{"formula": "Mg5ZnS3Se3", "sg": "R3", "xc": "DFT-PBEsol", "computed minimum direct band gap [eV]": 2.424}